Computed values

According to r²SCAN+rVV10, the band of the antisymmetric stretch of H bonded to two Si (one mode per cell) at the reacting site after the step SiH3* → SiH* + H2(g) (at two bonded surface atoms (Si-SiH3 and Si-H)) on otherwise hydrogen-terminated Si(110) surface (cell covering 1.3 square nanometres) (remark: the product may have lower forms) has a wave number (harmonic) of 1567 cm^-1 and a harmonic frequency with H replaced by D of 1108 cm^-1.